Calculated properties

Formula	Symmetry	Case	Method	Result
schiavinatoite (BNbO₄)	-	(110) facet, film thickness 8.9 Å	PBE	electron affinity 5.21 eV
ZrTiN2	P4/mmm	(110) surface, 4.4 Å film	PBE	surface energy 1.29 J/m²